formula, space group, system, functional, remark, result
Ga-Zn-O in the amorphous phase (Ga:Zn at. ratio 5:1), -, "O atom (neighbours Ga at 1.87 Å (which has 5 O), Zn at 1.90 Å (3 O), Ga at 1.92 Å (6 O)), quenched structure 4, no defects", LAK ΔSCF on r²SCAN geometries, not checked against measurements; a learned potential made the glass, "EB(O 1s) − ⟨EB(O 1s, defect-free film)⟩ -0.31 eV"
otherwise H-covered Ge(001) with a (2×1) reconstruction, -, "reaction GeH2* → Ge* + H2(g) (elimination from an adsorbed fragment; the group's H leaves with one of its own H atoms) bridging neighbouring atoms of two dimers in one row (Ge and Ge), in-plane supercell area 2.56 nm²", rev-vdW-DF2//r²SCAN+rVV10, not checked against measurements, "reaction energy ΔEr to the isolated products 0.30 eV; reaction energy to the adsorbed products, before desorption 0.28 eV; product desorption energy 0.02 eV"
amorphous In-Ga-Zn oxide (In:Ga:Zn = 5:1:6), -, "O atom (bonded to 4 In; 3.96 Å from the defect) at interstitial H (charge -1; as H on metal; nearest metals Zn at 1.7 Å, In at 1.9 Å, Zn at 2.2 Å, Zn at 3.3 Å and In at 3.5 Å)", HSE06 on r²SCAN geometries, such values missed their lab check; a learned potential made the glass; usually not the lowest form at this charge, ¹⁷O quadrupolar coupling constant C_Q 2.30 MHz
gaseous Cu(nacnac)(OH2)⁺, -, "doublet, cation of: aqua(N,N'-dimethyl-2,4-pentanediiminato)copper", ωB97X-D3(BJ), a structure keeps a stray imaginary mode, "Hirshfeld charge of the copper atom 0.37 e; Hirshfeld charge on the N,N'-dimethyl-2,4-pentanediiminato ligand 0.45 e; stockholder charge on the water ligand 0.18 e; Cu Hirshfeld spin population 0.05; Hirshfeld spin population on the N,N'-dimethyl-2,4-pentanediiminato ligand 0.95; sum of Hirshfeld atomic spin populations over the OH2 ligand 0.0"
Ta-doped Σ9 (221)[1-10] symmetric tilt grain boundary of fcc Rh, -, A = 0.87 nm² per solute, RPBE, only its sign in r2SCAN was checked against measurements, "Rice-Wang change in cleavage work per impurity atom (negative when embrittling), impurity at its minimum-energy site on either cleaved surface -0.23 eV"
β-ZrF4(100) plus one ZrF4 formula unit, -, "reaction Zr* + 4 F* + 3 CH3OH(g) → ZrF(OCH3)3(g) + 3 HF(g) at the added Zr atom (originally bonded to 6 F), 1.54 nm² slab cell", r²SCAN+rVV10, this method missed its lab check on which materials etch, energy change of the overall reaction per etched atom 3.39 eV
"Rh(hfac)(CO)2 + H2 → RhH2(hfac)(CO)2 (gas phase, oxidative addition)", -, hfac: hexafluoroacetylacetonate, ωB97X-D3(BJ), -, "ΔSr(T = 298 K, P = 1 bar) -115.0 J/(mol K)"
orthorhombic HfO2, "Pca21, no. 29", "Sc–Mg defect pair (Sc_{Hf}–Mg_{Hf}), energetically preferred configuration in each charge state", HSE06, not checked against measurements, "relaxation volume ΔV_rel of the -1 charge state, Fermi energy at the valence band edge 2.3 Å^3; ΔV_rel (q = -1, EF = EC) 0.9 Å^3; linear strain dependence of the formation energy under in-plane biaxial tension on (001), defect charge -1, Fermi level pinned at the valence band edge 43 meV/%; strain derivative of the defect formation energy under uniaxial tension along [100], charge state -1, Fermi level at the VBM 84 meV/%"
"amorphous Si2N2O with NH2, OH and NH surface densities of 1.7, 3.4 and 3.4 nm⁻², respectively", -, "etch step (*O)2Si(OH)2 + H2O(g) + H2O(g) → (*O)Si(OH)3 + *OH + H2O(g) (H2O breaking the Si-O back bond, with a second H2O as the proton's relay; once the site has reacted with 1 H2O), at the Si atom initially coordinated to four O atoms at 1.61, 1.62, 1.64 and 1.65 Å, breaking the 1.65 Å bond, 1.18 nm² supercell", r²SCAN+rVV10, "not checked against measurements; one patch of a glass that a learned potential made; one site of one small amorphous model; the reference surface relaxed to a lower form; the surface is metastable, as it has a lower form", "combined adsorption energy E_ads of both molecules in the pre-reaction complex (negative if favourable) -1.49 eV; reaction energy E_rxn (separated reactants to separated products, best of the sites sampled) -1.02 eV"
HfZrO4, Pc, "Al on Zr's site next to W on Hf's site, polar orthorhombic phase, Hf and Zr in alternate (001) planes, charge 0, spin 1/2, about C1 symmetry, nucleus: O with 1 W at 1.97 Å, 1 Hf at 2.19 Å and 1 Zr at 2.26 Å, 1.97 Å from the atom with the most spin", HSE06, -, smallest-magnitude principal value of the ¹⁷O hyperfine tensor 5.56 MHz; ¹⁷O principal hyperfine coupling constant (middle by magnitude) 7.87 MHz; largest-magnitude principal value of the ¹⁷O hyperfine tensor -10.6 MHz; core-polarisation term of the isotropic ¹⁷O HFCC 2.31 MHz
GaSb (F-43m) with B on 3.12% of the Ga sites (5.5×10²⁰ cm⁻³), -, "periodic array of neutral dopants, at the undoped r2SCAN+rVV10 lattice, no spin-orbit coupling", r2SCAN, not checked against measurements, number of free carriers per dopant atom in the host bands 0.00
cluster of 4 Zn atoms on a single layer of 1T-HfS2, -, without surface reaction, HSE06+D3(BJ)//r²SCAN+rVV10, the same calculation in r2SCAN+rVV10 missed its lab check; the program warned about an electronic state, energy of the heaped or upright form relative to the flat-lying form 0.48 eV